Computed values

compound  space group  functional  formation energy [eV per atom]
Ga<sub>7</sub>P<sub>2</sub>N<sub>2</sub>Sb<sub>3</sub>  R3m, rhombohedral  DFT-PBEsol  0.01